Crystal; Theory; Remark; Reaction barrier referenced to the separately adsorbed reactants [eV]
conversion of adsorbed RuF5 and adsorbed zinc into adsorbed RuF4 and adsorbed ZnF on Ru(0001); r2SCAN+rVV10//rev-vdW-DF2; "the same calculation in rev-vdW-DF2 missed its lab check; the saddle is only one stage's, and another may be higher; DFT didn't follow the whole path"; 0.06
reaction RhCp(CO)2* + O* → Rh(cyclo[CCHCHCHCH])(CO)2* + OH* on Rh(111); r2SCAN+rVV10//rev-vdW-DF2; "the same calculation in rev-vdW-DF2 missed its lab check; the slab's lower magnetic state isn't used"; 1.13
cyclo[C(CH2CH3)CHCH(O)CHCHCH]* + O* → cyclo[C(CHCH3)CHCH(O)CHCHCH]* + OH* on Mo(111); rev-vdW-DF2; this method missed its lab check; 0.69
conversion of Si3H8* + F* into SiH3SiH2SiH2* + HF* on the Si-terminated IrSi(011) slab (bulk cell with b < a < c); optB88-vdW//rev-vdW-DF2; the same calculation in rev-vdW-DF2 missed its lab check; 1.69
conversion of adsorbed Ir(CH2CHCH2)(CO)3 and adsorbed hydrogen into adsorbed Ir(CO)3 and adsorbed CH3CHCH2 on Ir(111); rev-vdW-DF2; "this method missed its lab check; a bond is so stretched that an adsorbate may be little more than its pieces; a ligand is bound by another atom than usual; the saddle is only one stage's, and another may be higher; a lower path, on which other bonds change too, may exist; the barrier may be far too high, as the path may not begin at the reactant's lowest pose; DFT didn't follow the whole path"; 1.84
reaction Ti(N(CH3)2)2Cl2* + H* → Ti(N(CH3)2)2Cl* + HCl* on Al-terminated Al3Ti(110); RPBE//rev-vdW-DF2; -; 1.59
conversion of adsorbed CH3C(O)CHO and adsorbed oxygen into adsorbed CH3C(O)CO and adsorbed OH on Cu(111); RPBE//rev-vdW-DF2; -; 0.96
step in which adsorbed WCl5 and adsorbed SiCl3 react to give adsorbed WCl4 and adsorbed SiCl4 on Si-terminated tetragonal WSi2(112); optB88-vdW//rev-vdW-DF2; "the same calculation in rev-vdW-DF2 missed its lab check; the saddle is mainly another motion than the bond's breaking; a reactant or product has no intact minimum; further bonds break past the saddle"; 1.28
the reaction ScCp2Cl* + Al(N(CH3)2)2* → ScCp2* + Al(N(CH3)2)2Cl* on Al/Sc-terminated Al3Sc(111); optB88-vdW//rev-vdW-DF2; the same calculation in rev-vdW-DF2 missed its lab check; 0.50
conversion of adsorbed CH3C(CH3)N and adsorbed oxygen into adsorbed CH3C(CH2)N and adsorbed OH on Ni(111); RPBE//rev-vdW-DF2; -; 1.04
step in which adsorbed RuCl2(CO)3 and adsorbed AlCl3 react to give adsorbed RuCl(CO)3 and adsorbed AlCl4 on Al-terminated RuAl(100); RPBE//rev-vdW-DF2; only an estimate, as no saddle converged; 0.52
the reaction Al(C2H5)3* + RhCl(CO)2* → Al(C2H5)3Cl* + Rh(CO)2* on Al/Rh-terminated RhAl(110); r2SCAN+rVV10//rev-vdW-DF2; "the same calculation in rev-vdW-DF2 missed its lab check; a lower path, on which other bonds change too, may exist"; 0.36